At the PET-MAD-S 1.6 (machine-learned potential) level, AlInPb2 [P4/mmm, #123] shows a C11 of 41.79 GPa, a C12 of 29.55 GPa, a C13 of 29.51 GPa, a C33 of 39.28 GPa and a C44 of 8.99 GPa. At the LDA level, Al3NbNiRh [I4/mmm, #139] shows an average volume per atom of 13.6 Å3/atom. According to rMS-RPBEl, CoCN2 [P63/mmc] has an average volume per atom of 9.1 Å3/atom. According to r²SCAN, AlZr3 [Pmm2, #25] (on the lattice of MgZr3) has a DOS within ~0.2 eV of E_F of 0.986 states/eV per atom, a mean magnitude of the group velocity on the Fermi surface of 2.448 10⁵ m/s, a direction-averaged Drude plasma frequency of 3.179 eV and a direction-averaged ρλ of 14.82 10⁻¹⁶ Ω m². At the r²SCAN level, Al3As3InSb [P3m1, #156] (-3% biaxial strain in the (10-10) plane) (remark: without LO-TO splitting) shows a highest phonon wavenumber at q = 0 (without LO–TO splitting) of 392 cm⁻¹. At the HISS level, Ga2LaSc [P4/mmm, #123] (-1% uniaxial strain along [001]) shows a lowest Γ-point phonon frequency excluding acoustic modes (imaginary reported as negative) of 87.05 cm⁻¹. At the HSE06 level, Rb2TeO2F4 [I4/m] (-2.4% uniaxial strain along [001], other dimensions held) shows a calculated min. direct gap of 5.330 eV. At the HSE06 level, PbRe2O6 [P-31m] shows a ΔE_f of -1.34 eV atom⁻¹. At the GW (G₀W₀@PBEsol) level, InAl3As4 [R3m] shows a calculated min. direct gap of 1.732 eV. At the AM05 level, Al8As4P3Sb [Pm, #6] shows an average volume per atom of 22.8 Å3/atom. According to HSE06, CaHfPt2Sn [I-4m2, #119] has an average volume per atom of 22.0 Å3/atom. At the LAK level, Cu3Au-type GeMn3 (remark: doubtful) shows an average volume per atom of 16.0 Å3/atom. According to BEEF-vdW, PbZn3TeS3 [Pm] has a highest Gamma-point phonon wavenumber of the calculated cell of 287.4 cm⁻¹. At the HSE06+D3 level, Br6Ga2Pb [R3, #146] (-4.5% biaxial strain in the (0001) plane) shows a perpendicular strain ε_⊥ along the (0001) normal of 1.607 %. According to PBEsol, CdF6ScTl [P312, #149] has a Debye temperature from elastic wave velocities of 188.9 K. At the PET-OMat-S+D3(BJ) (machine-learned potential) level, Cd3Hg2SeTe4 [I-4m2, #119] shows a lowest Γ-point phonon frequency excluding acoustic modes (imaginary reported as negative) of 16.22 cm⁻¹.